First-principles data

| Compound | Case | Theory | Remark | Result |
|---|---|---|---|---|
| a 6-layer stack of WSe2 in AbA CaC AbA CaC AbA BcB stacking | sites lettered from the bottom, anions in capitals | optB86b-vdW | not checked against measurements; sensitive to the choice of valence shells | interlayer binding energy per interface 24.84 meV/Å² |
| AbbA–CaaC–AbbA-stacked 3L GaS | sites lettered from the bottom, anions in capitals | optB86b-vdW | not checked against measurements; this method probably binds layers somewhat too strongly | interlayer binding energy per interface 19.22 meV/Å² |
| 6L WS2 stack with AbA BcB AbA CaC BcB CaC stacking | sites lettered from the bottom, anions in capitals | r²SCAN+rVV10 | not checked against measurements | interlayer binding energy per interface 22.39 meV/Å² |
| stack of 6 MoS2 monolayers in AbA BcB CaC BcB AbA BcB order | sites lettered from the bottom, anions in capitals | optB86b-vdW | not checked against measurements; this method probably binds layers somewhat too strongly | interlayer binding energy per interface 25.23 meV/Å² |
| 5-layer AbACaCAbABcBCaC MoSe2 | sites lettered from the bottom, anions in capitals | optB86b-vdW | not checked against measurements; sensitive to the choice of valence shells | interlayer binding energy per interface 24.98 meV/Å² |
| bilayer of α-In2Se3-type Al2Te3, upper layer fourfold side up and lower layer fourfold side down, sliding from AbBcA BaCcB to AbBcA CbAaC stacking | sites lettered from the bottom, anions in capitals | rev-vdW-DF2 | not checked against measurements; sensitive to the choice of valence shells | E_b 17.59 meV/Å²; interlayer shear strength 321 MPa |
| a parallel bilayer of CdI2-type ZnI2 sliding from AbC AbC to AbC BcA stacking | sites lettered from the bottom, anions in capitals | DFT (LDA) | not checked against measurements; the LDA lacks long-range dispersion | E_bind in the AbC AbC stacking 8.25 meV/Å² |
| 3-layer stack of MoSi2N4 in AbBcBbA BcCaCcB CaAbAaC stacking | sites lettered from the bottom, anions in capitals | optB86b-vdW | not checked against measurements; this method probably binds layers somewhat too strongly | interlayer binding energy per interface 26.86 meV/Å² |
| a 5-layer stack of BN in Ab Ca Bc Ab Ba stacking | sites lettered from the bottom, anions in capitals | rev-vdW-DF2 | not checked against measurements; this method probably binds layers somewhat too strongly | interlayer binding energy per interface 21.28 meV/Å² |
| PtSSe(Se-Pt-S)/HfS2 on sliding AbC AcB → AbC BaC, PtSSe on top and its atoms listed from the bottom | sites lettered from the bottom, anions in capitals, strained to a common lattice | optB86b-vdW | not checked against measurements; sensitive to the choice of valence shells | E_bind in the AbC AcB configuration 21.59 meV/Å²; interlayer sliding barrier, starting from the AbC AcB stacking 22.73 meV per unit cell; E_b per area for sliding from AbC AcB stacking order 2.005 meV/Å²; interlayer sliding barrier, starting from the AbC BaC stacking 5.68 meV per unit cell; maximum restoring shear stress for interlayer sliding away from AbC AcB stacking 399 MPa |
| bilayer of GaSe-type Ga2SSe (S-Ga-Ga-Se from the bottom) on PtSe2 sliding from AbC AbbA to AbC BccB stacking | sites lettered from the bottom, anions in capitals, strained to a common lattice | optB86b-vdW | not checked against measurements; sensitive to the choice of valence shells | interlayer binding energy (in AbC AbbA stacking) 20.07 meV/Å²; ΔE_slide out of AbC AbbA stacking 21.92 meV per unit cell; sliding barrier normalized by interface area, starting from AbC AbbA stacking 1.853 meV/Å²; activation energy for interlayer sliding from AbC BccB stacking 13.07 meV per unit cell; peak interlayer shear stress (out of AbC AbbA stacking) 438 MPa |
| bilayer of GaSe-type Ga2SSe (S-Ga-Ga-Se from the bottom) on SnS2 sliding from AbC AbbA to AbC BccB stacking | sites lettered from the bottom, anions in capitals, strained to a common lattice | rev-vdW-DF2 | not checked against measurements; sensitive to the choice of valence shells | interlayer binding energy (in AbC AbbA stacking) 16.37 meV/Å²; ΔE_slide out of AbC AbbA stacking 18.55 meV per unit cell; sliding barrier normalized by interface area, starting from AbC AbbA stacking 1.577 meV/Å²; activation energy for interlayer sliding from AbC BccB stacking 14.29 meV per unit cell; peak interlayer shear stress (out of AbC AbbA stacking) 367 MPa |
| monolayer of BN atop a polar Al2Se3 monolayer isostructural with α-In2Se3 | √7×√7 on √3×√3 cells, rotated by 11°, the polar layer strained to fit, the polar layer's dipole towards BN, which lies on its fourfold side | rev-vdW-DF2 | not checked against measurements; sensitive to the choice of valence shells | E_b 15.01 meV/Å²; interlayer separation measured between the facing planes of atoms 3.480 Å |
| stack of α-In2Se3-type In2S3 (fourfold side up), α-In2Se3-type In2S3 (fourfold side up) and α-In2Se3-type In2S3 (fourfold side down) (bottom to top) in AcBbA BaCcB CaAbC stacking | sites lettered from the bottom, anions in capitals | optB86b-vdW | not checked against measurements; rough, as the gap is nearly or fully closed; this method probably binds layers somewhat too strongly | interlayer binding energy per interface 19.30 meV/Å² |
| monolayer GaSe-type AlSe on a polar α-In2Se3-type Ga2Se3 monolayer | 1×1 on 1×1 cells, the polar layer strained to fit, the polar layer's dipole towards GaSe-type AlSe, which lies on its fourfold side | optB86b-vdW | not checked against measurements; sensitive to the choice of valence shells | E_b 19.14 meV/Å²; interlayer separation measured between the facing planes of atoms 3.250 Å |
| 5-layer stack of H-MoTe2 in AbA BcB CaC AbA CaC stacking | sites lettered from the bottom, anions in capitals | optB86b-vdW | not checked against measurements; sensitive to the choice of valence shells | interlayer binding energy per interface 24.94 meV/Å² |